How well do first-principles methods describe CeNi4B (P6/mmm)?

### Lattice constant c
| source | value | notes |
|---|---|---|
| r²SCAN | 6.964 Å | calculated |
| lab | 6.984 Å | 298 K |
| lab | 6.992 Å | 298 K |

### Lattice constant a
| source | value | notes |
|---|---|---|
| r²SCAN | 4.957 Å | calculated |
| lab | 5.005 Å | 298 K |
| lab | 5.013 Å | 298 K |